First-principles data

Sr3ZnCoO6 (C2/c, monoclinic); DFT-HSE06; calculated direct band gap: 2.97 eV
Zr4SnSi (P4/mcc, tetragonal); DFT-r2SCAN; interband ε2 at 0.5 eV: 45; interband ε2 at 0.75 eV: 39; interband ε2 at 1 eV: 35; interband ε2 at 1.25 eV: 26; interband ε2 at 1.5 eV: 22; interband ε2 at 2 eV: 18
EuPd2 (Fd-3m); DFT-r2SCAN (remark: metallic, and in good metals electrons carry most of the heat); Pugh ratio (K/G): 2.64; longitudinal wave speed cL: 3.87 km/s; transverse speed of sound: 1.94 km/s; average sound velocity: 2.18 km/s; TD: 241 K; minimum phonon thermal conductivity: 0.60 W m-1 K-1
LiPbUS4 (Imma, orthorhombic); DFT-r2SCAN; calculated direct band gap: 0.90 eV; calculated Eg (with SOC): 0.67 eV